Calculated properties

wurtzite AlN in P63mc, Bi on Al's site, charge +2 / DFT-r2SCAN / off-centre shift of bismuth relative to the lattice site: 0.02 Å